First-principles data

According to rev-vdW-DF2, SiH3CH3 adsorbed on the Si-terminated (10-12) face of NbSi2 after preadsorption of 7.8 CH3O species per nm² (1.53 nm² of surface per periodic cell) (remark: the surface itself rearranges; an adsorbed state may be short-lived) has a net Bader charge on the adsorbate of 0.01 e, a work function change on adsorption of 0.05 eV and a highest harmonic wavenumber of the adsorbate of 3029 cm-1. According to HSE06-D3//r2SCAN+rVV10, WCl5 on GaN(0001) with the top Ga atoms 75% NH2- and 25% NH3-covered (associative (non-dissociative) adsorption at 0.95 nm⁻²) (remark: not checked against measurements; the slab has an unscreened polarization field; a bond of the surface opens) has an adsorption energy (negative if bound) of -1.31 eV.